Computed values

Formula & System & Method & Remark & Migration barrier over 10 Å from the lowest-energy site [eV] \\
\hline
an extra Mg atom in amorphous SiOₓ with x = 1.5 & charge 0, mean over cells & r²SCAN+rVV10 on r²SCAN geometries & not checked against measurements; the glass is a bond-switching model; charge or spin leaves the guest in some cells; an electronic state is unsure; a lower path may be missing & 2.56 \\
amorphous Si3N4 with one added K atom & charge q = +1, average of all cells & PBEsol on r²SCAN geometries & not checked against measurements; a learned potential made the glass; a saddle is unconfirmed; the guest binds to a flaw of the glass in some cells; a lower path may be missing & 5.09 \\
an extra Mo atom in porous organosilicate glass (SiCOH) with two methyl groups to three Si & charge 0, mean over cells & HSE06 on r²SCAN geometries & not checked against measurements; the glass is a bond-switching model; a saddle is unconfirmed & 2.52 \\
amorphous InGaZnO4 with one added Rh atom & charge q = +2, average of all cells & HSE06 on r²SCAN geometries & not checked against measurements; a learned potential made the glass; charge or spin leaves the guest in some cells; an electronic state is unsure; a lower path may be missing & 2.96 \\
amorphous In2O3 with one added Cu atom & charge q = +2, average of all cells & PBEsol on r²SCAN geometries & not checked against measurements; a learned potential made the glass & 2.06 \\
Ru-atom interstitial in amorphous SiCN:H film material with hydrogen concentration of 39 at.% & charge q = 0, average of all cells & DD-PBE0 on r²SCAN geometries & not checked against measurements; the glass is a bond-switching model; an electronic state is unsure; a saddle is unconfirmed; a lower path may be missing & 3.43 \\
interstitial Ir in organosilicate glass (SiCOH) with a CH3/Si ratio of 2/3 & charge q = +1, average of all cells & r²SCAN+rVV10 on r²SCAN geometries & not checked against measurements; the glass is a bond-switching model; a saddle is unconfirmed; a lower path may be missing & 3.23 \\
interstitial Zn atom in phosphosilicate glass with P/Si ratio 1/8 & charge q = 0, average of all cells & r²SCAN+rVV10 on r²SCAN geometries & not checked against measurements; the glass is a bond-switching model; an electronic state is unsure & 1.95 \\
interstitial Cs in organosilicate glass (SiCOH) with a CH3/Si ratio of 2/3 & charge q = +1, average of all cells & DD-PBE0 on r²SCAN geometries & not checked against measurements; the glass is a bond-switching model & 0.87 \\
Na-atom interstitial in amorphous SiCN:H film material with hydrogen concentration of 39 at.% & charge q = 0, average of all cells & r²SCAN+rVV10 on r²SCAN geometries & not checked against measurements; the glass is a bond-switching model; charge or spin leaves the guest in some cells & 0.87 \\
single Al interstitial in bond-switching amorphous SiO2 of ordinary density & charge q = 0, average of all cells & DFT (r2SCAN) & not checked against measurements; the glass is a bond-switching model & 2.64 \\
amorphous Si3N4 with one added Tl atom & charge q = +1, average of all cells & PBEsol on r²SCAN geometries & not checked against measurements; a learned potential made the glass; the guest binds to a flaw of the glass in some cells; a lower path may be missing & 5.71 \\
amorphous TiO2 with one added Na atom & charge q = +1, average of all cells & DFT (r2SCAN) & not checked against measurements; a learned potential made the glass & 2.51 \\
amorphous ZnSnO3 with one added Na atom & charge q = +1, average of all cells & r²SCAN+rVV10 on r²SCAN geometries & not checked against measurements; a learned potential made the glass & 1.95 \\
additional Ru atom in F-doped silica glass (SiOF) with 7% F & charge q = 0, average of all cells & r²SCAN+rVV10 on r²SCAN geometries & not checked against measurements; the glass is a bond-switching model & 1.14 \\
amorphous HfO2 with one added Ir atom & charge q = +1, average of all cells & PBEsol on r²SCAN geometries & not checked against measurements; a learned potential made the glass; a lower path may be missing & 3.71 \\
additional Al atom in F-doped silica glass (SiOF) with 7% F & charge q = +1, average of all cells & HSE06 on r²SCAN geometries & not checked against measurements; the glass is a bond-switching model & 2.57 \\
amorphous Na2Si2O5 with one added Al atom & charge q = 0, average of all cells & HSE06 on r²SCAN geometries & not checked against measurements; a learned potential made the glass; charge or spin leaves the guest in some cells; a saddle is unconfirmed; a lower path may be missing & 4.01 \\
extra strontium atom in CH2-bridged organosilicate glass (SiCOH) with a CH2 bridge fraction of 0.25 & charge q = +2, average of all cells & DD-PBE0 on r²SCAN geometries & not checked against measurements; the glass is a bond-switching model & 1.53 \\
interstitial lanthanum impurity in amorphous hydrogenated carbon (a-C:H, 36% H) & charge q = 0, average of all cells & HSE06 on r²SCAN geometries & not checked against measurements; the glass is a bond-switching model; a lower path may be missing; charge or spin leaves the guest in some cells & 2.77 \\
amorphous Al2O3 with one added Mg atom & charge q = +2, average of all cells & DD-PBE0 on r²SCAN geometries & not checked against measurements; a learned potential made the glass; a lower path may be missing & 2.94 \\
a-SiOₓ with x = 1.5 and one extra Sn atom & charge q = 0, average of all cells & DD-PBE0 on r²SCAN geometries & not checked against measurements; the glass is a bond-switching model; an electronic state is unsure & 1.82 \\
an extra Ca atom in amorphous SiOₓ with x = 1.5 & charge +1, mean over cells & HSE06 on r²SCAN geometries & not checked against measurements; the glass is a bond-switching model; charge or spin leaves the guest in some cells & 0.85 \\
an extra Zn atom in amorphous SiO2 of low density & charge 0, mean over cells & HSE06 on r²SCAN geometries & not checked against measurements; the glass is a bond-switching model & 0.39 \\